Al7As5Sb2 (R3m), neutral As vacancy (site 3 of 5), 42-atom cell by vdW-DF2 (remark: doubtful: the moment doesn't fit the electron count, so bands are partly filled on this k-mesh) → total magnetization of the cell 0.833 μ_B, maximum local spin moment 0.054 μ_B
Sr3Pt4Ga7 (P-1), neutral Ga-site vacancy (V_Ga) (5-fold site), calculated in a cell of 28 atoms by r2SCAN → average outward displacement of the defect's nearest neighbors 0.187 angstrom, maximum displacement of a host atom from its unrelaxed position 0.473 angstrom
Ta2O5 (Cmmm) by PBEsol → lattice parameter a 3.839 angstrom, unit-cell edge length b 13.01 angstrom, unit-cell parameter c 3.860 angstrom
MgHgZnSe3 (P3m1), neutral antisite Hg on the Se sublattice (Hg_Se) (next to 1 Mg and 3 Zn), calculated in a cell of 24 atoms by HSE06 → calculated widest DOS gap near the Fermi level EF 0.821 eV, calculated E_gap (HOMO-LUMO) 0.113 eV
Ba2HfS4 (P21/m) by HISS → calculated widest DOS gap near the Fermi level EF 3.854 eV, calculated E_gap (HOMO-LUMO) 3.854 eV
Zr3Rh2AuAl3 (P-62m), neutral Al-site vacancy (V_Al), 27-atom supercell, referenced to the pure elements by PET-OMAD-S (machine-learned potential) → ΔEf 2.08 eV
Ba2AuCu (Amm2), (010) surface, 6.8 Å film by HSE03 → calculated bandgap energy 0.00 eV
BaEr2NiO5(100) surface (Immm), 3.7 Å thin film by HSE06 → total magnetic moment per atom 0.89 μB per atom
ordered In0.5Ga1.5NAs (Pm), neutral As-site vacancy (V_As) (next to 4 Ga), 32-atom supercell, referenced to the pure elements by PET-OMat-S (machine-learned potential) → ΔEf 0.79 eV
Ti2TaW2N5 (P3m1), neutral Ta vacancy, 40-atom cell, from the pure elements by r²SCAN+SOC (remark: doubtful: it includes the strain energy of another functional's geometry) → ΔEf 2.34 eV
LaRuIrP2 (P4/nmm) by PBEsol → V/N 16.6 A^3/atom
TaRh2Al, (110) film, roughly 10 Å in thickness, outermost Al sites occupied by In by HSE06 → workfunction 4.51 eV
WFePt2(100) surface (I4/mmm), 5.7 Å thin film by PBEsol → workfunction 5.14 eV
Na2Tl3Br5, (100) film, film thickness ~13 Å, plane indexed on the ordered lattice, Ag replacing the outermost Tl atoms by LDA → calculated bandgap energy 2.54 eV
ordered In2S1.5Se1.5 (Cm), neutral In-site vacancy (V_In) (site 1 of 4), calculated in a cell of 30 atoms by HSE06 → average outward displacement of the defect's nearest neighbors -0.445 angstrom, maximum displacement of a host atom from its unrelaxed position 1.942 angstrom
Co4Pt5Cu (P4/mmm) by PBEsol → density of states N(E) averaged over approximately EF ± 0.4 eV 1.057 states/eV per atom, DOS spin polarization near EF -49.08 %, maximum local spin moment 1.908 μ_B
CoPd, (0001) film, ~8 Å thick ({111} of the parent cubic lattice) by LDA → total magnetic moment per atom 1.01 μB per atom
Bi3InSe6 (P21/m), (010) surface, 6.2 Å film by PBEsol → ionisation energy 5.52 eV
ordered MgSe0.5Te0.5(110) surface (I-42d), 17.5 Å thin film by HSE06 → ionisation energy 6.49 eV
MgRuO4 (Pnc2), neutral Mg vacancy, 24-atom cell, from the pure elements by HSE06 (remark: doubtful: it includes the strain energy of another functional's geometry) → ΔEf 6.53 eV
Ba2Mg4Sn3Bi (P-4m2), neutral antisite Bi on the Ba sublattice (Bi_Ba), calculated in a cell of 30 atoms by HSE06 (remark: doubtful) → density of states N(E) averaged over approximately EF ± 0.4 eV 0.206 states/eV per atom
ordered CdSe0.5Te0.5(100) surface (Pmn21), 8.9 Å thin film by LDA → electron affinity 4.44 eV
ordered YSc0.5In0.5N2 (Pmm2), substitutional As impurity at the N site (As_N) (next to 3 In, 2 Sc and 1 Y), sublattice concentration 1/16 by MS1 → calculated widest DOS gap near the Fermi level EF 0.590 eV, calculated E_gap (HOMO-LUMO) 0.590 eV
TiTaGe (I4/mmm), substitutional Nb impurity at the Ta site (Nb_Ta), sublattice concentration 1/10 by MACE-MPA-0 (machine-learned potential) → energy of substitution -0.26 eV